Q: What does HSE06 on r²SCAN geometries give for C_i at the Si core of the Lomer edge dislocation in SiC (space group F-43m) (Burgers vector 1/2⟨110⟩, line along ⟨110⟩, glide plane (001), core structure: 5/7 ring, one defect per 12.3 Å of line) (remark: the same calculation in r2SCAN missed its lab check in Si; the crystal between the cell's cores is strongly sheared)?
A: The defect–dislocation interaction energy at defect charge q = +1, with attraction counted as positive is 3.96 eV, the defect–dislocation interaction energy at defect charge q = +2, with attraction counted as positive is 3.74 eV and the defect–dislocation interaction energy at defect charge q = 0, with attraction counted as positive is 4.40 eV.